First-principles data

PBEsol run on Ba3TaPb2O9 [P4/mmm] finished: density of states N(E) averaged over approximately EF ± 0.4 eV = 0.069 states/eV per atom
vdW-DF run on Co3PtNi4Si4 [Pm] (remark: doubtful) finished: density of states N(E) averaged over approximately EF ± 0.4 eV = 0.619 states/eV per atom
WC run on ordered Hf0.25Ti0.75N [C2/m], ε_biax = +2.4% in the (100) plane finished: density of states N(E) averaged over approximately EF ± 0.4 eV = 0.406 states/eV per atom
PBE+D3(BJ) run on indium [R-3m] finished: density of states N(E) averaged over approximately EF ± 0.4 eV = 0.420 states/eV per atom